## a Ga dangling bond (backed by three N) near the interface of SiO2 on the polar faces of Al0.25Ga0.75N, 0.6 Å into the Al0.25Ga0.75N from interface 1, the metal face, (0001), of Al0.25Ga0.75N against SiO2, total charge 0, reaction: among the atoms of Ga• + HF, a step that breaks O-H and forms O-H
r²SCAN+rVV10 + transition-state theory with a kT/h prefactor results
remark: one path at one site in one model; a more direct path may be much lower; more than one step, with one saddle converged; the reactants have a lower arrangement; not checked against measurements
log10(kf/s⁻¹) with zero-point energy correction at 125 °C: 2.7
log10(kf/s⁻¹) with zero-point energy correction at 400 °C: 7.1

## wurtzite GaN, Ni at the Ga position, charge -1, spin 1, about C1 symmetry, nucleus: Ni with 4 N at 2.01 to 2.03 Å, part of the defect and with the most spin
HSE results
remark: transition-metal guests' couplings missed their lab check; much of the isotropic part may be the PAW potential's error; the orbital term is left out, and may be large
⁶¹Ni principal hyperfine coupling constant of smallest magnitude: 29.2 MHz
intermediate-magnitude principal value of the ⁶¹Ni hyperfine tensor: 44.8 MHz
⁶¹Ni principal hyperfine coupling constant (largest in magnitude): 75.5 MHz
core-electron contribution to the isotropic hyperfine constant A_iso of nickel-61: 83.3 MHz

## bixbyite In2O3 (Ia-3), Sc on In's site, charge +1, spin 1/2, on the In site with 6 O at a mean 2.19 Å, about C1 symmetry, nucleus: In with 6 O at 2.14 to 2.35 Å, 2.35 Å from the atom with the most spin, mean of 2 alike
DD-PBE0 on HSE06 geometries results
remark: the isotropic part lacks core polarization
¹¹⁵In isotropic hyperfine constant: -46.3 MHz
axial hyperfine parameter b for indium-115 (with A∥ = a + 2b): 1.16 MHz

## interstitial Cl in the subsurface of Al/Sc-terminated Al3Sc(111), 1.1 × 10¹⁴ Cl atoms/cm², most stable position in the 2.15–4.3 Å depth range
BEEF-vdW on rescaled rev-vdW-DF2 geometries results
remark: the same calculation in rev-vdW-DF2 missed its lab check on pure metals; a host atom moved far off its site
ΔE_abs = E(host + Cl) + ½ E(H2, gas) − E(host) − E(HCl, gas): 3.73 eV
E − E(Cl on surface): 5.30 eV

## product complex for the gas-phase ligand-exchange reaction PtF6 + AlCl3 → PtClF5 + AlCl2F, triplet multiplicity
PBE0-D3(BJ)//ωB97X-D3(BJ) results
remark: not checked against measurements; strong spin-orbit coupling is left out
298 K enthalpy referenced to the isolated reactants: -266.5 kJ/mol

## CHF3 adsorbed on hydroxylated anatase TiO2(001), with 4.7 terminal OH per nm², coverage 0.78 per nm², intact
ωB97M-V//r²SCAN+rVV10 results
remark: not checked against measurements; the real surface's reconstruction is left out
adsorption energy, negative when adsorption is favourable: -0.37 eV

## aqueous [TiO(CHO2)(OH)(H2O)3], octahedral, singlet, ligand bound by 1 carboxyl O; ligand, in any protonation state: formate
B3LYP-D4/C-PCM with 12 explicit outer waters results
mean titanium–carboxyl oxygen bond length: 2.029 Å
average Ti–O(oxo) bond length: 1.666 Å
d_avg(Ti–OH): 1.866 Å
Ti–water bond distance (avg.): 2.273 Å
number of solute–H···OH₂ hydrogen bonds to the outer waters: 6
hydrogen-bond number NHB (donor: outer waters, acceptor: solute): 5

## isolated neutral B–F diatomic system, lowest state identified, atoms colliding head-on, vs. initial relative kinetic energy
scalar-relativistic r²SCAN results
remark: not checked against measurements
turning-point distance for a collision energy of 1000 eV: 0.2101 Å
turning-point distance for a collision energy of 3000 eV: 0.1129 Å

## the gas-phase oxidative addition Rh(MeCp) + HI → RhH(MeCp)I
PBE0-D3(BJ)//ωB97X-D3(BJ) results
remark: the same calculation in ωB97M-V missed its lab check on transition metals' reaction enthalpies
ΔrH(298 K): -241.6 kJ/mol

## WCl5 adsorbed on amorphous SiO2 with 4.1 OH per nm², coverage 0.69 per nm², intact
r²SCAN+rVV10 results
remark: one small patch, and a learned potential made the glass; the surface is metastable, as it has a lower form
d_min(W_ads-O_surf): 2.21 Å
closest H···Cl hydrogen-bonding contact, surface O-H as donor: 2.36 Å
maximum change in W–Cl bond length upon adsorption: 0.091 Å

## pre-reactive complex in the gas-phase reaction of Si(OCH3)3(CH2CH2CH3) with SiH(OSiH3)3 to give SiH(OCH3)2(CH2CH2CH3) and Si(OCH3)(OSiH3)3, singlet; second reactant: a molecular model of a hydride; surface modeled: silica
PW6B95-D3(BJ)//ωB97X-D3(BJ) results
remark: not checked against measurements
298 K enthalpy referenced to the isolated reactants: -37.4 kJ/mol

## surface dissociation step Ti(NH)Br* + * → TiNBr* + H* on N/Ti-terminated TiN(100)
harmonic transition-state theory on rev-vdW-DF2 results
remark: this method missed its lab check on barriers; the barrier may be too low, as DFT didn't follow the whole path
log10 k_fwd (s⁻¹) at 200 °C: 3.6
log10 k_fwd (s⁻¹) at 300 °C: 5.1
log10 k_fwd (s⁻¹) at 400 °C: 6.2
log10 of the reverse rate constant in s⁻¹ at 300 °C, per site at unit coverages: 12.9

## gas-phase dissociative ionization e⁻ + TaMeCl → TaMe⁺ + Cl + 2 e⁻
CCSD(T)//ωB97X-D3(BJ) results
remark: not checked against measurements; a ground state's spin is unsure
thermodynamic energy threshold E_thr at 0 K: 11.71 eV

## loss of one H atom from adsorbed HCOO to the Ru(10-15) surface, leaving CO2* and H*
rev-vdW-DF2 results
breaking C-H bond distance at the TS: 1.54 Å
magnitude of the imaginary vibrational wavenumber at the saddle point, slab kept rigid: 673 cm^-1
q_Bader(ads) at the TS: -0.86 e
zero-point vibrational energy correction to the forward reaction barrier: -0.18 eV

## chlorine substituting for oxygen in amorphous indium gallium zinc oxide (In:Ga:Zn = 10:1:1), at an O site originally bonded to In at 2.08 Å, Zn at 2.09 Å, In at 2.11 Å, In at 2.52 Å, Fermi level at the conduction band minimum, against ½Cl2 and ½O2
DD-PBE0 results
remark: a learned potential made the glass; not checked against measurements; one site in one model; may include the glass's own relaxation; includes a lasting rearrangement of the glass
defect formation energy E^f[X^q] for q = -1: 3.54 eV

## C2H4 on Co(0001)
optB88-vdW//rev-vdW-DF2 results
remark: the same calculation in rev-vdW-DF2 missed its lab check
surface binding energy of the adsorbate, Eb (negative if bound): -1.04 eV
formation energy ΔEf with respect to gaseous CH4 and H2: 1.27 eV